PBEsol+DMFT run on TiSi3C4 (P3m1), V substituting for Ti (site 1 of 2), 12.5% V finished: largest lasting moment of a d shell in the paramagnet = 0.190 μB, largest instantaneous moment of a d shell = 1.680 μB
HISS run on AlAgZr, (100)-oriented slab, thickness: approx. 11 Å finished: calculated band gap = 0.0 eV
DFT (LDA) run on tetragonal PdNiPt₂Ge₂ (P4̄m2) finished: density of states within about 0.4 eV of the Fermi level = 0.257 states/eV per atom
r²SCAN+rVV10 run on PbSnSSe (P2/m), Ga substituting for Pb (next to 4 S and 2 Se), 1 in 8 (remark: doubtful: the cells may differ in a second way, such as a distortion that only some of them made, so their differences needn't come from the stated change) finished: substitution energy = 0.8 eV
DFT-r2SCAN run on tetragonal Pt₃Rh(110) (P4/mmm), 5.8 Å slab finished: density of states within about 0.2 eV of the Fermi level = 1.720 states/eV per atom
DFT-PBEsol run on thortveitite (scandium disilicate), Ir_Si, sublattice concentration 1/8 finished: substitution energy = 8.8 eV
DFT-PBEsol run on CaIrSn3 (I4mm), neutral Ir-on-Ca antisite, 25-atom cell finished: density of states within about 0.4 eV of the Fermi level = 0.448 states/eV per atom
rev-vdW-DF2 run on monoclinic SnTaZr₂Se₈ (Pm), free-standing 2D crystal, 1 layer thick (remark: doubtful: it includes the strain energy of another functional's geometry) finished: formation energy = -0.8 eV per atom
PBEsol+D3 run on triclinic AuAgS₂ (P1̄), Cd_Ag, sublattice concentration 1/9 (remark: doubtful: it includes the strain energy of another functional's geometry) finished: substitution energy = -1.5 eV
MACE-MPA-0 (machine-learned potential) run on K3InBr4 (I4/mmm) finished: formation energy = -1.6 eV per atom
DFT (LDA) run on tetragonal AlPt₂Mg(100) (I4/mmm), 8.2 Å slab finished: density of states within about 0.2 eV of the Fermi level = 0.376 states/eV per atom
DFT-r2SCAN run on rhombohedral ordered Sn₀.₅Ge₀.₅Se₀.₅Te₀.₅(112̄0) (R3m), 6.3 Å slab finished: mean distance to the nearest neighbour = 2.641 Å, distance between the film's outermost nuclei = 4.211 Å, shortest distance between two atoms = 2.531 Å
r²SCAN+rVV10 run on Pb4SnSe2Te3 (Imm2), (010) surface, 12.6 Å film finished: electron affinity = 3.4 eV
SOGGA run on hexagonal Sn₂Ga₃NiY₃(101̄0) (P6̄2m), 18.7 Å slab finished: work function = 3.4 eV
r²SCAN+rVV10 run on orthorhombic WHfMn₂O₈(010) (Cmmm), 10.5 Å slab (remark: not the ground state) finished: surface energy = 0.5 J/m²
DFT-r2SCAN run on tetragonal Al₅Cu₂CoRu₂ (P4mm) finished: lattice constant a = 2.968 Å, lattice constant c = 14.53 Å
DFT-r2SCAN run on trigonal ordered In₀.₅Al₀.₅As₀.₇₅Sb₀.₂₅ (P3m1) finished: lattice constant a = 4.244 Å, lattice constant c = 13.97 Å
HSEsol run on rhombohedral Sn₂In₂AuSb(112̄0) (R3̄m), 5.4 Å slab (remark: doubtful: it includes the strain energy of another functional's geometry) finished: surface energy = 0.4 J/m²
optB88-vdW run on trigonal La₂AsBr₂ (P3̄m1) finished: density of states within about 0.4 eV of the Fermi level = 0.363 states/eV per atom
r²SCAN+D3(BJ) run on monoclinic TiBaS₄(001) (C2/c), 13.9 Å slab finished: calculated band gap = 1.5 eV
sX-LDA run on rhombohedral Bi₂CaO₄ (R3̄m) finished: calculated smallest direct gap = 3.319 eV
DFT-r2SCAN run on trigonal RhKTe₂(101̄0) (P3̄m1), 17.7 Å slab finished: electron affinity = 3.6 eV
DFT (LDA) run on monoclinic Zn₂SrF₆ (C2/m) finished: bulk modulus = 67 GPa
WC run on rhombohedral TlCsO₂ (R3̄m) finished: bulk modulus = 78 GPa
DFT-PBEsol run on MnRhAs (P63mc), (11-20) surface, 4.0 Å film finished: magnetic moment = 1.3 μB per atom
DFT-HSE06 run on monoclinic Co₂FeAlMn₄C₈ (C2) finished: calculated band gap = 0.0 eV
SOGGA run on monoclinic NiCoRu(100) (C2/m), 20.9 Å slab finished: density of states within about 0.2 eV of the Fermi level = 1.503 states/eV per atom, spin polarisation near the Fermi level = -7.67 %, largest spin moment on one atom = 1.543 μB
HSE12s run on tetragonal PdBaSi₃ (I4mm), Sn_Si (5-fold site), sublattice concentration 1/15 finished: density of states within about 0.4 eV of the Fermi level = 0.296 states/eV per atom
DFT-PBEsol run on MgTiIrGa (F-43m), Ta substituting for Ti, 1 in 16 finished: substitution energy = 1.6 eV
HISS run on tetragonal ZnAuZr₂ (I4/mmm) finished: density of states within about 0.4 eV of the Fermi level = 0.767 states/eV per atom
vdW-DF3-opt1 run on monoclinic Ru₃W₃NbTa₅ (Pm) (remark: doubtful: the average over energy may be far from the value at the Fermi level itself, and can even change the other way) finished: density of states within about 0.4 eV of the Fermi level = 0.506 states/eV per atom
vdW-DF2 run on Ba2Pd6GeAs (R-3m) finished: density of states within about 0.4 eV of the Fermi level = 0.363 states/eV per atom